{"formula": "gas-phase ligand exchange Sc(Me-amd)Cp2 + SiH3N(CH3)2 → Sc(N(CH3)2)Cp2 + SiH3N(C(CH3)(NCH3))(CH3)", "case": "Me-amd: N,N'-dimethylacetamidinate", "xc": "transition-state theory with Eckart tunneling on ωB97M-V//ωB97X-D3(BJ)", "remark": "not checked against measurements", "log₁₀ of the second-order rate constant (cm³ molecule⁻¹ s⁻¹) in the infinite-pressure limit at 100 °C": -27.3, "log₁₀ of the second-order rate constant (cm³ molecule⁻¹ s⁻¹) in the infinite-pressure limit at 200 °C": -25.2, "log₁₀ of the second-order rate constant (cm³ molecule⁻¹ s⁻¹) in the infinite-pressure limit at 300 °C": -23.8, "log₁₀ of the second-order rate constant (cm³ molecule⁻¹ s⁻¹) in the infinite-pressure limit at 400 °C": -22.8}
{"formula": "gas-phase reaction MoH2Cp2 + SiF(OH)(OSiH3)2 → MoH(OSiF(OSiH3)2)Cp2 + H2", "case": "second reactant: a molecular model of a silanol beside a fluoride; surface modeled: silica", "xc": "transition-state theory with Eckart tunneling on PW6B95-D3(BJ)//ωB97X-D3(BJ)", "remark": "not checked against measurements", "log₁₀ of the second-order rate constant (cm³ molecule⁻¹ s⁻¹) in the infinite-pressure limit at 100 °C": -35.2, "log₁₀ of the second-order rate constant (cm³ molecule⁻¹ s⁻¹) in the infinite-pressure limit at 200 °C": -31.2, "log₁₀ of the second-order rate constant (cm³ molecule⁻¹ s⁻¹) in the infinite-pressure limit at 300 °C": -28.5, "log₁₀ of the second-order rate constant (cm³ molecule⁻¹ s⁻¹) in the infinite-pressure limit at 400 °C": -26.6}
{"formula": "the gas-phase oxygen transfer Ir(acac)(cod) + N2O → IrO(acac)(cod) + N2", "case": "acac: acetylacetonate, cod: 1,5-cyclooctadiene", "xc": "transition-state theory with Eckart tunneling on PBE0-D3(BJ)//ωB97X-D3(BJ)", "remark": "the same calculation in ωB97M-V missed its lab check on rates; needs a change of spin, so may be far slower; strong spin-orbit coupling is left out; a far lower saddle may exist", "log10 of the triplet-channel high-pressure limiting rate coefficient in cm³ molecule⁻¹ s⁻¹ at 100 °C": -36.3, "log10 of the triplet-channel high-pressure limiting rate coefficient in cm³ molecule⁻¹ s⁻¹ at 200 °C": -31.4, "log10 of the triplet-channel high-pressure limiting rate coefficient in cm³ molecule⁻¹ s⁻¹ at 300 °C": -28.1, "log10 of the triplet-channel high-pressure limiting rate coefficient in cm³ molecule⁻¹ s⁻¹ at 400 °C": -25.8}
{"formula": "gas-phase formation of TiBrI3 and HBr from TiBr2I2 and HI by protonolysis", "xc": "transition-state theory with Eckart tunneling on ωB97M-V//ωB97X-D3(BJ)", "remark": "this method missed its lab check on rates", "log₁₀ of the second-order rate constant (cm³ molecule⁻¹ s⁻¹) in the infinite-pressure limit at 100 °C": -23.7, "log₁₀ of the second-order rate constant (cm³ molecule⁻¹ s⁻¹) in the infinite-pressure limit at 200 °C": -21.4, "log₁₀ of the second-order rate constant (cm³ molecule⁻¹ s⁻¹) in the infinite-pressure limit at 300 °C": -19.9, "log₁₀ of the second-order rate constant (cm³ molecule⁻¹ s⁻¹) in the infinite-pressure limit at 400 °C": -18.8}
{"formula": "gas-phase protolysis MoHCp(CO)3 + HCl → MoCpCl(CO)3 + H2", "xc": "transition-state theory with Eckart tunneling on PW6B95-D3(BJ)//ωB97X-D3(BJ)", "remark": "the same calculation in ωB97M-V missed its lab check on rates", "log₁₀ of the second-order rate constant (cm³ molecule⁻¹ s⁻¹) in the infinite-pressure limit at 100 °C": -31.9, "log₁₀ of the second-order rate constant (cm³ molecule⁻¹ s⁻¹) in the infinite-pressure limit at 200 °C": -27.8, "log₁₀ of the second-order rate constant (cm³ molecule⁻¹ s⁻¹) in the infinite-pressure limit at 300 °C": -25.1, "log₁₀ of the second-order rate constant (cm³ molecule⁻¹ s⁻¹) in the infinite-pressure limit at 400 °C": -23.2}
{"formula": "gas-phase protonolysis Si(CH3)2(N(CH3)2)(NH2) + NH3 → Si(CH3)(N(CH3)2)(NH2)2 + CH4", "xc": "transition-state theory with Eckart tunneling on PW6B95-D3(BJ)//ωB97X-D3(BJ)", "remark": "the same calculation in ωB97M-V missed its lab check on rates", "log₁₀ of the second-order rate constant (cm³ molecule⁻¹ s⁻¹) in the infinite-pressure limit at 100 °C": -41.9, "log₁₀ of the second-order rate constant (cm³ molecule⁻¹ s⁻¹) in the infinite-pressure limit at 200 °C": -36.1, "log₁₀ of the second-order rate constant (cm³ molecule⁻¹ s⁻¹) in the infinite-pressure limit at 300 °C": -32.3, "log₁₀ of the second-order rate constant (cm³ molecule⁻¹ s⁻¹) in the infinite-pressure limit at 400 °C": -29.5}
{"formula": "gas-phase protolysis of the titanium complex Ti(CH3CH(CH3)O)4 by HCl to give Ti(CH3CH(CH3)O)3Cl + CH3CH(CH3)OH", "xc": "transition-state theory with Eckart tunneling on r2SCAN-D4//ωB97X-D3(BJ)", "remark": "the same calculation in ωB97M-V missed its lab check on rates; overstated, as the saddle lies below the reactants", "log₁₀ of the second-order rate constant (cm³ molecule⁻¹ s⁻¹) in the infinite-pressure limit at 100 °C": -9.5, "log₁₀ of the second-order rate constant (cm³ molecule⁻¹ s⁻¹) in the infinite-pressure limit at 200 °C": -9.9, "log₁₀ of the second-order rate constant (cm³ molecule⁻¹ s⁻¹) in the infinite-pressure limit at 300 °C": -10.4, "log₁₀ of the second-order rate constant (cm³ molecule⁻¹ s⁻¹) in the infinite-pressure limit at 400 °C": -10.9}
{"formula": "gas-phase protolysis Al(CH3CH(CH3)O)(CH3)2 + CH3OH → Al(CH3O)(CH3)2 + CH3CH(CH3)OH", "xc": "transition-state theory with Eckart tunneling on PBE0-D3(BJ)//ωB97X-D3(BJ)", "remark": "the same calculation in ωB97M-V missed its lab check on rates; overstated, as the saddle lies below the reactants", "log₁₀ of the second-order rate constant (cm³ molecule⁻¹ s⁻¹) in the infinite-pressure limit at 100 °C": -9.6, "log₁₀ of the second-order rate constant (cm³ molecule⁻¹ s⁻¹) in the infinite-pressure limit at 200 °C": -9.6, "log₁₀ of the second-order rate constant (cm³ molecule⁻¹ s⁻¹) in the infinite-pressure limit at 300 °C": -9.7, "log₁₀ of the second-order rate constant (cm³ molecule⁻¹ s⁻¹) in the infinite-pressure limit at 400 °C": -10.2}
{"formula": "HfH2(CH3O)2 + AlH3 → HfH3(CH3O) + AlH2(CH3O) (gas-phase ligand exchange)", "xc": "transition-state theory with Eckart tunneling on CCSD(T)//ωB97X-D3(BJ)", "remark": "not checked against measurements; in ωB97M-V at 300 °C it's limited by the products' separation, so only an upper bound; overstated, as the saddle lies below the reactants; the pair may be trapped as a complex; its basis overbinds saddles with such heavy atoms, so the barrier is probably too low", "log₁₀ of the second-order rate constant (cm³ molecule⁻¹ s⁻¹) in the infinite-pressure limit at 100 °C": -19.6, "log₁₀ of the second-order rate constant (cm³ molecule⁻¹ s⁻¹) in the infinite-pressure limit at 200 °C": -17.3, "log₁₀ of the second-order rate constant (cm³ molecule⁻¹ s⁻¹) in the infinite-pressure limit at 300 °C": -15.8, "log₁₀ of the second-order rate constant (cm³ molecule⁻¹ s⁻¹) in the infinite-pressure limit at 400 °C": -14.7}
{"formula": "gas-phase protonolysis Rh(hfac)(CO)2 + HI → RhI(CO)2 + Hhfac", "case": "Hhfac: hexafluoroacetylacetone (enol), hfac: hexafluoroacetylacetonate", "xc": "transition-state theory with Eckart tunneling on PBE0-D3(BJ)//ωB97X-D3(BJ)", "remark": "the same calculation in ωB97M-V missed its lab check on rates", "log₁₀ of the second-order rate constant (cm³ molecule⁻¹ s⁻¹) in the infinite-pressure limit at 100 °C": -21.1, "log₁₀ of the second-order rate constant (cm³ molecule⁻¹ s⁻¹) in the infinite-pressure limit at 200 °C": -19.3, "log₁₀ of the second-order rate constant (cm³ molecule⁻¹ s⁻¹) in the infinite-pressure limit at 300 °C": -18.1, "log₁₀ of the second-order rate constant (cm³ molecule⁻¹ s⁻¹) in the infinite-pressure limit at 400 °C": -17.2}
{"formula": "gas-phase formation of WCl2F3 and HCl from WCl3F2 and HF by protonolysis", "xc": "transition-state theory with Eckart tunneling on CCSD(T)//ωB97X-D3(BJ)", "remark": "the same calculation in ωB97M-V missed its lab check on rates; overstated, as the saddle lies below the reactants; strong spin-orbit coupling is left out; its basis overbinds saddles with such heavy atoms, so the barrier is probably too low", "log₁₀ of the second-order rate constant (cm³ molecule⁻¹ s⁻¹) in the infinite-pressure limit at 100 °C": -11.5, "log₁₀ of the second-order rate constant (cm³ molecule⁻¹ s⁻¹) in the infinite-pressure limit at 200 °C": -11.9, "log₁₀ of the second-order rate constant (cm³ molecule⁻¹ s⁻¹) in the infinite-pressure limit at 300 °C": -12.1, "log₁₀ of the second-order rate constant (cm³ molecule⁻¹ s⁻¹) in the infinite-pressure limit at 400 °C": -12.2}
{"formula": "SnH2(CH3)2 + SiH4 → SnH3(CH3) + SiH3CH3 (gas-phase ligand exchange)", "xc": "transition-state theory with Eckart tunneling on ωB97M-V//ωB97X-D3(BJ)", "remark": "not checked against measurements", "log₁₀ of the second-order rate constant (cm³ molecule⁻¹ s⁻¹) in the infinite-pressure limit at 100 °C": -50.7, "log₁₀ of the second-order rate constant (cm³ molecule⁻¹ s⁻¹) in the infinite-pressure limit at 200 °C": -42.7, "log₁₀ of the second-order rate constant (cm³ molecule⁻¹ s⁻¹) in the infinite-pressure limit at 300 °C": -37.5, "log₁₀ of the second-order rate constant (cm³ molecule⁻¹ s⁻¹) in the infinite-pressure limit at 400 °C": -33.8}